Relaxed structures from a DFT study of interstitial Cu at the Al core of the perfect 60° dislocation in AlAs (F-43m)

They can include metastable forms and reference structures, such as a clean host or a free molecule. Learned potentials proposed many of the starting structures, and made any amorphous part.

The defect in the dipole's cell (Al288As288Cu, charge +1), relaxed in r2SCAN:
577
Lattice="18.933 -19.7561 -0.9002 22.6942 19.7561 0.4501 0 0 16.0645" pbc="T T T"
As 24.819 -0.436 -0.273
As 23.023 -3.708 -0.018
Al 18.331 -2.872 -0.029
Al 25.33 -2.87 -0.015
As 20.885 -6.991 0.147
Al 23.194 -6.172 0.119
As 16.091 -3.745 0.068
As 30.356 -3.43 0.147
As 20.668 -16.875 0.213
Al 23.043 -16.038 0.208
As 23.206 -13.569 0.231
Al 25.568 -12.775 0.24
As 25.622 -10.281 0.213
Al 20.946 -9.454 0.212
Al 27.965 -9.446 0.246
As 27.973 -6.923 0.176
Al 16.271 -6.186 0.218
Al 30.31 -6.001 0.236
Al 16.145 -16.054 0.272
As 16.296 -13.598 0.33
Al 18.602 -12.746 0.265
As 18.639 -10.289 0.264
Al 14.076 -9.482 0.388
As 14.012 -7.058 0.398
Al 11.625 -3.007 0.427
Al 32.894 -2.773 0.446
As 11.117 -0.629 0.355
As 11.787 -10.301 0.516
Al 9.462 -6.371 0.627
As 40.477 -0.439 0.615
Al 35.971 0.428 0.648
As 7.141 -7.056 0.737
As 33.578 -0.372 0.707
As 9.45 -3.99 0.758
As 36.53 2.848 0.783
Al 5.163 -2.839 0.892
Al 34.496 7.048 0.9
Al 32.186 3.939 0.952
As 32.178 6.34 1.005
As 5.743 -0.426 1.086
Al 8.185 0.342 1.083
Al 1.221 0.446 1.057
As 8.855 2.758 1.132
As 29.926 3.112 1.069
Al 29.84 10.292 1.11
Al 11.359 3.462 1.245
As 11.331 6.01 1.227
Al 27.571 7.086 1.174
As 13.674 9.453 1.238
As 27.542 9.506 1.205
As 25.324 6.187 1.298
Al 13.662 6.931 1.294
As 20.681 9.448 1.329
Al 16.02 10.273 1.306
Al 22.986 10.293 1.301
As 16.088 12.762 1.309
As 23.046 12.75 1.333
Al 25.351 13.612 1.292
As 16.249 2.843 1.421
Al 25.455 3.741 1.356
As 18.41 6.153 1.364
Al 20.717 6.985 1.357
Al 18.448 13.565 1.352
As 18.655 16.031 1.413
As 25.535 16.065 1.375
Al 21.032 16.882 1.419
As 14.413 -0.525 1.522
As 23.217 2.858 1.456
Al 18.557 3.686 1.45
Al 16.657 0.392 1.624
As 21.356 -0.44 1.71
As 28.262 -0.373 1.72
Al 23.617 0.42 1.695
As 19.519 -3.713 2.001
As 26.62 -3.658 2.035
Al 21.798 -2.878 1.96
Al 30.251 0.907 1.987
As 24.404 -6.978 2.141
Al 19.709 -6.167 2.147
Al 14.917 -2.911 2.056
Al 28.963 -2.773 2.086
Al 19.559 -16.036 2.229
Al 22.059 -12.741 2.24
As 22.11 -10.273 2.223
Al 24.441 -9.457 2.212
As 17.426 -7.01 2.226
Al 26.731 -6.141 2.162
As 17.225 -16.905 2.267
As 19.728 -13.576 2.266
Al 15.203 -12.735 2.346
As 29.125 -10.326 2.27
Al 17.5 -9.457 2.276
As 31.482 -6.892 2.271
As 15.21 -10.3 2.382
Al 12.866 -6.26 2.421
Al 33.864 -6.144 2.412
As 12.739 -3.845 2.417
Al 10.637 -9.526 2.541
As 34.032 -3.66 2.462
Al 36.47 -2.875 2.525
As 10.605 -7.128 2.611
As 37.027 -0.447 2.645
Al 39.405 0.419 2.632
Al 6.049 -6.209 2.767
Al 8.446 -3.101 2.803
Al 32.65 0.683 2.75
Al 35.53 3.777 2.805
As 6.132 -3.778 2.876
As 33.239 3.052 2.926
As 35.603 6.203 2.882
Al 30.989 7.132 2.98
As 9.014 -0.73 3.107
As 2.295 -0.41 3.06
Al 4.677 0.443 3.091
As 5.244 2.872 3.114
Al 7.679 3.628 3.137
Al 28.773 3.902 3.101
As 31 9.526 3.102
As 7.789 6.121 3.154
As 28.726 6.31 3.17
Al 10.163 6.901 3.217
Al 12.509 10.329 3.228
Al 26.407 10.321 3.227
As 12.664 2.732 3.284
As 14.884 6.13 3.322
Al 24.169 7.013 3.311
As 17.193 9.446 3.322
As 24.125 9.462 3.301
Al 19.522 10.27 3.338
As 26.441 12.757 3.284
Al 13.13 0.268 3.43
As 26.609 2.904 3.368
Al 14.99 3.642 3.392
As 21.889 6.16 3.368
Al 17.214 6.967 3.361
As 19.592 12.737 3.357
Al 21.922 13.58 3.35
As 22.13 16.039 3.418
Al 24.468 16.917 3.397
As 19.767 2.859 3.48
Al 22.045 3.704 3.451
As 17.883 -0.44 3.677
As 24.818 -0.437 3.743
Al 20.151 0.413 3.68
Al 27.039 0.49 3.681
As 23.023 -3.708 3.998
Al 18.332 -2.871 3.987
Al 25.331 -2.87 4
Al 23.195 -6.172 4.135
As 16.091 -3.744 4.084
As 20.668 -16.875 4.23
Al 23.044 -16.039 4.225
As 23.207 -13.569 4.247
As 25.622 -10.281 4.229
Al 20.947 -9.453 4.229
As 20.885 -6.991 4.163
As 27.973 -6.923 4.192
Al 16.272 -6.185 4.234
As 30.355 -3.431 4.163
Al 16.151 -16.058 4.288
As 16.293 -13.6 4.341
Al 25.568 -12.775 4.256
Al 18.606 -12.745 4.281
As 18.638 -10.288 4.28
Al 27.965 -9.446 4.262
Al 30.309 -6.002 4.252
Al 14.078 -9.478 4.399
As 14.012 -7.056 4.413
Al 11.625 -3.007 4.443
As 11.118 -0.629 4.371
As 11.786 -10.292 4.535
Al 32.893 -2.78 4.462
Al 9.461 -6.37 4.643
As 40.478 -0.44 4.631
As 33.58 -0.374 4.717
Al 35.976 0.422 4.664
As 7.14 -7.055 4.753
As 9.45 -3.989 4.774
As 36.535 2.845 4.791
Al 5.163 -2.839 4.908
Al 32.188 3.922 4.943
Al 34.51 7.065 4.887
As 32.155 6.364 4.987
As 5.743 -0.427 5.103
Al 8.185 0.342 5.099
Al 1.222 0.446 5.073
As 8.855 2.758 5.148
As 29.922 3.135 5.096
Al 29.836 10.294 5.128
As 11.332 6.01 5.243
Al 27.569 7.09 5.195
As 27.539 9.509 5.221
Al 11.359 3.462 5.261
As 25.324 6.188 5.315
Al 13.662 6.931 5.31
As 20.681 9.448 5.345
As 13.674 9.453 5.254
Al 16.02 10.273 5.323
Al 22.986 10.293 5.317
As 16.089 12.762 5.326
As 23.046 12.75 5.349
Al 25.351 13.612 5.307
As 16.249 2.844 5.437
Al 25.454 3.742 5.373
As 18.41 6.153 5.38
Al 20.718 6.985 5.372
Al 18.448 13.564 5.368
As 18.655 16.031 5.429
As 25.535 16.065 5.391
Al 21.032 16.882 5.436
As 14.414 -0.525 5.538
As 23.216 2.858 5.472
Al 18.557 3.686 5.466
Al 16.657 0.392 5.641
As 21.357 -0.44 5.727
As 28.254 -0.373 5.737
Al 23.618 0.421 5.712
As 19.519 -3.713 6.017
Al 21.798 -2.878 5.977
Al 30.226 0.925 5.997
As 26.621 -3.656 6.052
Al 14.918 -2.91 6.072
Al 28.965 -2.773 6.104
Al 19.561 -16.036 6.245
As 22.11 -10.273 6.239
Al 24.441 -9.457 6.228
As 17.426 -7.008 6.243
As 24.404 -6.977 6.157
Al 19.709 -6.167 6.163
Al 26.731 -6.14 6.178
As 17.226 -16.906 6.285
As 19.729 -13.575 6.283
Al 22.06 -12.741 6.256
As 29.125 -10.326 6.286
Al 17.504 -9.454 6.294
As 31.482 -6.892 6.287
Al 15.259 -12.713 6.37
As 15.207 -10.289 6.4
Al 12.868 -6.258 6.439
Al 33.864 -6.144 6.429
As 12.74 -3.844 6.433
As 34.031 -3.659 6.479
Al 36.47 -2.876 6.542
Al 10.636 -9.519 6.561
As 10.606 -7.123 6.627
Al 39.407 0.417 6.648
As 37.028 -0.448 6.663
Al 6.049 -6.209 6.784
Al 8.446 -3.101 6.819
Al 32.607 0.624 6.758
Al 35.566 3.751 6.828
As 6.132 -3.778 6.893
As 35.622 6.211 6.906
As 33.249 3.016 6.962
Cu 33.236 5.484 7.029
As 9.014 -0.73 7.123
As 2.295 -0.41 7.077
Al 4.677 0.443 7.107
As 5.244 2.872 7.131
Al 28.765 3.911 7.129
Al 30.994 7.14 7.059
As 31.001 9.534 7.116
Al 7.679 3.628 7.153
As 7.789 6.121 7.17
As 28.727 6.317 7.189
Al 10.163 6.901 7.233
Al 12.509 10.329 7.244
Al 26.405 10.323 7.245
As 12.664 2.732 7.3
As 14.884 6.13 7.338
Al 24.168 7.013 7.328
As 17.193 9.446 7.338
As 24.124 9.462 7.317
As 26.44 12.757 7.3
Al 13.13 0.268 7.446
As 26.605 2.906 7.384
Al 14.99 3.642 7.408
As 21.889 6.16 7.384
Al 17.214 6.967 7.377
Al 19.522 10.27 7.354
As 19.593 12.737 7.373
Al 21.922 13.58 7.367
As 22.13 16.039 7.435
Al 24.469 16.916 7.414
As 19.767 2.859 7.496
Al 22.045 3.704 7.467
As 17.883 -0.44 7.693
Al 20.151 0.413 7.697
Al 27.041 0.492 7.705
As 24.82 -0.435 7.761
As 23.024 -3.707 8.014
Al 18.332 -2.871 8.003
Al 25.331 -2.869 8.018
As 16.091 -3.744 8.1
As 20.668 -16.875 8.246
Al 23.044 -16.039 8.241
As 25.622 -10.281 8.245
Al 20.947 -9.453 8.245
As 20.886 -6.991 8.179
As 27.973 -6.923 8.208
Al 23.195 -6.171 8.151
As 30.355 -3.429 8.18
Al 16.152 -16.058 8.306
As 23.207 -13.569 8.263
Al 25.568 -12.775 8.272
Al 18.606 -12.745 8.299
As 18.638 -10.288 8.298
Al 27.965 -9.446 8.278
Al 16.272 -6.184 8.252
Al 30.31 -6.001 8.268
As 16.294 -13.601 8.37
Al 14.079 -9.477 8.43
As 14.012 -7.055 8.431
As 11.118 -0.629 8.387
As 11.785 -10.288 8.548
Al 11.625 -3.007 8.46
Al 32.893 -2.775 8.48
As 40.477 -0.44 8.649
Al 9.461 -6.37 8.662
As 33.572 -0.363 8.739
Al 35.973 0.425 8.68
As 7.14 -7.054 8.769
As 9.45 -3.989 8.79
As 36.536 2.847 8.831
Al 5.163 -2.839 8.925
Al 32.176 3.929 9.031
Al 34.511 7.069 8.974
As 5.744 -0.427 9.119
Al 8.185 0.342 9.116
Al 1.222 0.446 9.09
As 29.92 3.111 9.1
As 32.155 6.37 9.081
Al 29.835 10.295 9.147
As 8.855 2.758 9.165
Al 27.568 7.093 9.215
As 27.538 9.51 9.238
Al 11.359 3.462 9.277
As 11.332 6.01 9.259
As 25.323 6.188 9.331
Al 13.663 6.931 9.326
As 13.674 9.453 9.27
Al 16.02 10.273 9.339
Al 22.986 10.293 9.334
As 16.089 12.762 9.343
Al 25.351 13.612 9.325
Al 25.453 3.743 9.391
As 18.41 6.153 9.397
Al 20.718 6.985 9.389
As 20.681 9.448 9.361
As 23.046 12.75 9.366
Al 18.448 13.564 9.384
As 18.655 16.031 9.446
As 25.535 16.065 9.408
As 16.249 2.843 9.453
As 23.215 2.858 9.488
Al 18.557 3.686 9.483
Al 21.032 16.881 9.452
As 14.414 -0.525 9.554
As 21.357 -0.439 9.743
Al 16.657 0.392 9.657
Al 23.618 0.421 9.729
As 28.263 -0.37 9.756
As 19.519 -3.713 10.034
Al 21.798 -2.878 9.993
As 26.622 -3.656 10.068
Al 14.917 -2.911 10.089
Al 28.965 -2.771 10.122
Al 30.246 0.915 10.051
Al 24.441 -9.457 10.244
As 24.404 -6.977 10.174
Al 19.709 -6.167 10.18
Al 26.731 -6.139 10.195
As 17.225 -16.905 10.304
Al 19.559 -16.036 10.262
As 19.728 -13.576 10.3
Al 22.06 -12.741 10.272
As 22.11 -10.273 10.255
As 29.125 -10.326 10.302
Al 17.5 -9.457 10.312
As 17.427 -7.01 10.26
As 31.482 -6.891 10.303
Al 15.204 -12.734 10.392
As 15.21 -10.3 10.42
Al 33.864 -6.142 10.444
As 12.739 -3.844 10.45
Al 12.866 -6.259 10.457
As 34.031 -3.656 10.496
Al 10.637 -9.525 10.586
As 10.605 -7.127 10.644
Al 36.469 -2.874 10.558
As 37.023 -0.446 10.68
Al 39.403 0.419 10.664
Al 6.049 -6.209 10.801
Al 8.446 -3.101 10.836
Al 32.65 0.69 10.792
As 6.132 -3.778 10.909
Al 35.532 3.778 10.854
As 35.604 6.203 10.938
As 33.241 3.056 10.984
As 9.014 -0.73 11.139
As 2.295 -0.41 11.093
Al 4.678 0.443 11.123
As 5.244 2.872 11.147
Al 28.771 3.9 11.145
Al 30.989 7.134 11.139
As 30.998 9.53 11.132
Al 7.679 3.628 11.169
As 7.789 6.121 11.186
As 28.721 6.309 11.204
Al 10.163 6.901 11.249
As 12.664 2.732 11.316
Al 24.168 7.013 11.345
As 24.125 9.462 11.334
Al 12.509 10.329 11.26
Al 26.406 10.322 11.264
As 26.44 12.757 11.317
As 26.605 2.903 11.4
Al 14.99 3.642 11.424
As 14.884 6.13 11.354
As 21.889 6.16 11.4
Al 17.214 6.967 11.393
As 17.193 9.446 11.354
Al 19.522 10.27 11.37
As 19.593 12.737 11.389
Al 21.922 13.58 11.383
Al 24.469 16.916 11.43
Al 13.13 0.268 11.463
As 19.766 2.859 11.513
Al 22.044 3.704 11.484
As 22.13 16.039 11.451
As 17.883 -0.44 11.709
Al 20.151 0.413 11.713
Al 27.041 0.489 11.721
As 24.819 -0.436 11.777
As 23.024 -3.707 12.03
Al 18.331 -2.871 12.019
Al 25.331 -2.87 12.034
As 16.091 -3.745 12.116
As 20.886 -6.991 12.195
As 27.973 -6.923 12.224
Al 23.195 -6.172 12.167
As 30.356 -3.43 12.196
As 20.668 -16.875 12.263
Al 16.144 -16.054 12.323
Al 23.043 -16.038 12.257
As 23.206 -13.569 12.279
Al 25.568 -12.775 12.288
Al 18.602 -12.746 12.315
As 18.639 -10.289 12.314
As 25.622 -10.281 12.261
Al 20.946 -9.454 12.261
Al 27.965 -9.446 12.294
Al 16.271 -6.186 12.268
Al 30.31 -6 12.285
As 16.295 -13.598 12.382
Al 14.076 -9.481 12.442
As 14.012 -7.058 12.447
As 11.117 -0.629 12.403
Al 11.624 -3.007 12.476
Al 32.893 -2.771 12.497
As 11.786 -10.301 12.568
Al 9.461 -6.371 12.678
As 40.476 -0.439 12.664
Al 35.969 0.428 12.699
As 7.141 -7.055 12.786
As 9.45 -3.99 12.806
As 33.573 -0.368 12.758
As 36.53 2.849 12.84
Al 5.163 -2.839 12.941
Al 32.186 3.94 13.013
Al 34.496 7.049 12.96
As 5.744 -0.427 13.135
Al 8.185 0.342 13.132
Al 1.221 0.446 13.105
As 29.926 3.11 13.12
As 32.18 6.34 13.069
As 8.855 2.758 13.181
Al 27.569 7.086 13.236
Al 29.839 10.293 13.168
Al 11.359 3.462 13.293
As 11.332 6.01 13.275
As 25.322 6.187 13.348
Al 13.662 6.932 13.342
As 13.674 9.454 13.286
As 27.541 9.506 13.254
Al 25.351 13.612 13.341
Al 25.454 3.741 13.407
As 18.41 6.153 13.413
Al 20.718 6.985 13.405
As 20.681 9.448 13.378
Al 16.02 10.274 13.355
Al 22.986 10.293 13.35
As 16.088 12.763 13.358
As 23.046 12.75 13.382
Al 18.448 13.565 13.4
As 25.535 16.065 13.424
As 16.249 2.843 13.469
As 23.215 2.858 13.504
Al 18.557 3.686 13.499
As 18.655 16.031 13.462
Al 21.032 16.882 13.468
As 14.413 -0.525 13.57
Al 16.657 0.392 13.673
Al 23.617 0.42 13.745
As 21.356 -0.44 13.759
As 28.264 -0.371 13.771
As 19.519 -3.713 14.05
Al 21.798 -2.878 14.009
As 26.621 -3.657 14.084
Al 14.917 -2.911 14.105
Al 28.964 -2.771 14.137
Al 30.25 0.911 14.058
As 24.404 -6.978 14.19
Al 19.708 -6.167 14.196
Al 26.731 -6.14 14.211
As 17.224 -16.905 14.317
Al 19.558 -16.036 14.278
As 19.73 -13.575 14.315
Al 22.06 -12.741 14.288
As 22.11 -10.273 14.271
As 29.125 -10.326 14.319
Al 17.498 -9.458 14.327
Al 24.441 -9.457 14.26
As 17.426 -7.01 14.275
As 31.482 -6.892 14.319
Al 15.199 -12.738 14.402
As 15.21 -10.302 14.433
Al 12.866 -6.26 14.471
Al 33.864 -6.143 14.461
As 12.739 -3.845 14.465
As 34.031 -3.659 14.511
Al 10.633 -9.527 14.596
Al 36.469 -2.873 14.574
As 10.606 -7.129 14.66
As 37.026 -0.447 14.694
Al 39.403 0.42 14.68
Al 6.049 -6.21 14.817
Al 32.653 0.69 14.807
As 6.132 -3.779 14.925
Al 8.446 -3.102 14.852
Al 35.524 3.781 14.863
As 35.598 6.208 14.943
As 33.231 3.058 14.987
As 2.295 -0.41 15.108
Al 4.677 0.443 15.139
Al 31.025 7.113 15.09
As 30.999 9.518 15.15
As 9.014 -0.73 15.156
As 5.244 2.872 15.163
Al 7.679 3.629 15.186
Al 28.771 3.905 15.154
As 7.788 6.121 15.202
As 28.738 6.313 15.219
As 12.664 2.732 15.332
Al 10.162 6.901 15.266
As 24.126 9.462 15.35
Al 12.509 10.329 15.277
Al 26.408 10.321 15.278
As 26.441 12.756 15.333
As 26.607 2.904 15.416
Al 14.99 3.642 15.44
As 14.884 6.13 15.37
As 21.888 6.16 15.416
Al 17.214 6.967 15.409
Al 24.167 7.012 15.361
As 17.193 9.446 15.37
Al 19.522 10.27 15.386
As 19.592 12.737 15.405
Al 21.921 13.58 15.399
Al 24.468 16.917 15.446
Al 13.13 0.267 15.479
As 19.767 2.859 15.529
Al 22.045 3.703 15.5
As 22.129 16.04 15.467
As 17.882 -0.44 15.725
Al 20.151 0.413 15.729
Al 27.041 0.489 15.733
